formula  case  functional  remark  initial-state In 1s core-level binding energy shift relative to the In average in the defect-free film [eV]  In 1s BE shift (initial state only, same atom, defective minus pristine) [eV]
amorphous-phase InGaZnO<sub>4</sub>  In atom (bonded to 5 O; 3.95 Å from the defect) at an O vacancy holding one H (charge -1; as H on metal; the missing O was bonded to 1 In, 1 Ga and 1 Zn; nearest metals Zn at 2.0 Å, In at 2.1 Å, Ga at 2.2 Å, Ga at 2.6 Å and Ga at 2.9 Å)  r2SCAN meta-GGA  not checked against measurements; a learned potential made the glass; it may ionize in a larger cell; metals trap two of the electrons, and in HSE06 such forms are almost never as stable as charge +1; without the cell's charged background, about 0.2 eV higher per unit of positive charge; with the core hole its sign may differ  -0.09  0.08